Computed values

At the LAK on r²SCAN geometries level, an O atom (bonded to 4 In; 3.29 Å from the defect) at an O vacancy holding one H (charge -1; as H on metal; the missing O was bonded to 3 In and 1 Zn; nearest metals In at 1.7 Å, Zn at 2.1 Å, In at 2.5 Å, In at 2.6 Å and In at 3.4 Å) in non-crystalline In–Ga–Zn oxide with [In]:[Ga]:[Zn] = 5:1:3 (remark: such values missed their lab check; a learned potential made the glass; it may ionize in a larger cell; metals trap two of the electrons, and in HSE06 such forms are almost never as stable as charge +1) shows an electric quadrupole coupling constant C_Q of the O-17 nucleus of 0.83 MHz. According to RPBE//rev-vdW-DF2, CHCHCCO(ads) on Ru(10-15) (remark: the same calculation in rev-vdW-DF2 missed its lab check) has an energy of formation from CH<sub>4</sub>(g), H<sub>2</sub>O(g) and H<sub>2</sub>(g) of 5.58 eV. At the r²SCAN level, an O atom (of a hydroxyl; neighbours In at 2.13 Å (which has 6 O), In at 2.13 Å (5 O); H at 0.982 Å; 0.98 Å from the defect) at interstitial H (charge +1; as a hydroxyl; nearest metals Ga at 2.4 Å, In at 2.7 Å, In at 2.8 Å, Ga at 3.1 Å and Ga at 3.3 Å) in a-In-Ga-O (cation ratio In:Ga = 1:1) (remark: such values missed their lab check; a learned potential made the glass) shows an electric quadrupole coupling constant C_Q of the O-17 nucleus of 6.82 MHz and an asymmetry η<sub>Q</sub> of the quadrupole coupling tensor of 0.71. According to r²SCAN+rVV10, tetragonal (P42/nmc) HfO2 (clamped to the polar phase's (011) plane at -3% biaxial strain, in its own lowest orientation) (remark: the tetragonal cell is distorted, and is tetragonal only on average) has a Born effective charge Z* of Hf (average) of 5.06 e and a Born effective charge Z* of O (average) of -2.53 e. According to PBEsol ΔSCF on r²SCAN+rVV10 geometries, an O atom (in Cl3H3HfO4Ta; bonded to H, Ta and Hf) of the adsorbed product of the step Ta-O-H* + HfCl4 → Ta-O-HfCl3* + HCl (earlier: TaCl5 binds at O-H and loses Cl as HCl, then H2O replaces the grafted group's Cl with OH, releasing HCl (four times)) on α-cristobalite SiO<sub>2</sub>(101) surface with 4.9 single silanol groups per nm² (coverage 0.61 per nm²) (remark: not checked against measurements; the product may have lower forms) has an O 1s binding energy shift relative to O bonded to 2 H in gas-phase H<sub>2</sub>O of -1.69 eV. According to r²SCAN + transition-state theory, interstitial H in amorphous Ga2O3 (180-atom sample no. 2) (remark: a learned potential made the glass; the activation energy is too high, to judge by measurements) has a log D (base 10, D in cm²/s) at 100 °C with E<sub>F</sub> pinned at the CBM and trapping in the -1 charge state of -17.5, a log D (base 10, D in cm²/s) at 200 °C with E<sub>F</sub> pinned at the CBM and trapping in the -1 charge state of -14.1, a log D (base 10, D in cm²/s) at 300 °C with E<sub>F</sub> pinned at the CBM and trapping in the -1 charge state of -11.9 and a log D (base 10, D in cm²/s) at 400 °C with E<sub>F</sub> pinned at the CBM and trapping in the -1 charge state of -10.4. According to RPBE//rev-vdW-DF2, *Co(CH<sub>2</sub>CHCH<sub>2</sub>) → *Co(CH<sub>2</sub>CHCH) + *H on the Al/Co-terminated CoAl(110) facet (remark: this method puts whole depositions too far uphill; the program warned about an electronic state) has a reaction energy with each species adsorbed separately of 0.35 eV. According to a collision-limit estimate on CCSD(T)//PBE0-D3(BJ), the gas-phase reaction SeMeCl → SeCl + Me (remark: not checked against measurements) has an upper-limit estimate of log10(k<sub>∞</sub> / s⁻¹) at T = 200 °C of -11.2, an upper-limit estimate of log10(k<sub>∞</sub> / s⁻¹) at T = 300 °C of -6.2 and an upper-limit estimate of log10(k<sub>∞</sub> / s⁻¹) at T = 400 °C of -2.8.